Calculated properties

r2SCAN+rVV10 and r2SCAN predicts that ZnSn₂Se₄ [No. 5] has an elastic stiffness C44 of 10.1 GPa, an elastic stiffness C55 of 12.2 GPa, an elastic stiffness C66 of 21.0 GPa, an elastic stiffness C15 of 2.0 GPa, an elastic stiffness C25 of -2.6 GPa and an elastic stiffness C35 of 1.1 GPa. DFT-r2SCAN gives cubic tin(IV) oxide [No. 205] (at 300 K) a phonon thermal conductivity of 20 W/(m K), a lattice thermal conductivity κ_l in the absence of isotopic disorder of 21 W/(m K), a lattice thermal conductivity κ_L for 100 nm grains of 11 W/(m K), a thermal diffusivity of the lattice of 7.2 mm²/s, a C_V of 2.78 MJ/(m³ K) and a heat-capacity-weighted anharmonic phonon linewidth as a percentage of frequency of 1.0. As measured, SnO2 (P42/mnm) has a thermal conductivity of 0.311 W/(cm K) (ceramic, 315 K, 98 wt% SnO2, bulk density 6.5 g/cm3). r2SCAN+U predicts that VO(SeO3) [P21/c] has an RMS atomic displacement (O, a axis, 298 K) of 0.124 Å, a b-axis RMS displacement of O at 298 K of 0.096 Å and a u_rms,∥c(O, 298 K) of 0.092 Å. DFT-r2SCAN gives Sr2ZnZrS5 [Cmc21] a largest thickness-shear coupling k² of 0.5 %, a largest effective e_31 of a substrate-clamped film of 0.24 C/m2 and a (e_31,f²/ε)_max of 0.4 GPa.